When ordered Hg₀.₇₅Zn₀.₂₅Te (Amm2) is calculated with LDA, the V/N is 32.2 A^3/atom.
We ran r²SCAN-L on IrPd₃ (Pm3̄m) and found that its V/N is 15.0 A^3/atom.
We ran r²SCAN+rVV10 on Fe₃Ni₃Sb₂As (P6̄) (remark: not the ground state) and found that its V/N is 14.6 A^3/atom.
We ran r²SCAN on In₂AlGaS₄ (C2) and found that its V/N is 24.7 A^3/atom.
We ran HSE06 on CaNi (P6₃/mmc) and found that its V/N is 21.9 A^3/atom.
We ran r²SCAN on Al₂NP (R3m) (-4.5% biaxial strain in the (0001) plane) and found that its V/N is 13.9 A^3/atom.
We ran BEEF-vdW on LiNiO₂ (P2₁/c) and found that its V/N is 8.7 A^3/atom.
We ran PBEsol on RuGe (Pnma) and found that its V/N is 14.5 A^3/atom.
When Cu₄MnSe₄ (I4̄2m) (at 4 GPa) is calculated with HSE06, the V/N is 18.9 A^3/atom.
We ran PET-OMat-S (machine-learned potential) on PbCdSn₂Sb₄ (I4̄) (+1.6% biaxial strain in the (001) plane) and found that its V/N is 39.5 A^3/atom.
We ran r²SCAN on Zr₃Co₆AlIn₂ (Immm) and found that its V/N is 14.8 A^3/atom.
When Ag₃TiF₇ (R3m) (+1% uniaxial strain along [11-20]) is calculated with r²SCAN+rVV10, the V/N is 13.0 A^3/atom.